Computed values

compound & symmetry & case & method & remark & result \\
\hline
Al$_{2}$SbAs & P4/mmm & - & DFT-HSE06 & doubtful: the cell and its end members may not have kept one structure & energy of mixing from AlAs and AlSb in the Fm-3m structure 70.70 meV/atom \\
Ir$_{2}$ZrHfAs$_{2}$ & P$\bar{4}$m2 & - & DFT-HSE06 & - & energy of mixing from ZrIrAs and HfIrAs in the F-43m structure -1.125 meV/atom \\
NbZnF$_{6}$ & P312 & +1.6% equibiaxial strain in (0001) & DFT-PBEsol & - & volume 13.1 Å³ per atom \\
Ta2W3Nb2 & R-3m & - & DFT-HSE06 & - & energy of formation -0.04 eV per atom \\